RbHgCl3 in R-3c, No. 167 by r²SCAN -> volume 37.9 Å³ per atom
rubidium molybdate (Rb2MoO4) in R3m, No. 160 by r2SCANh -> formation energy -2.10 eV per atom; vs experiment: Rb2MoO4 (C2/m): formation enthalpy -1493.7 kJ/mol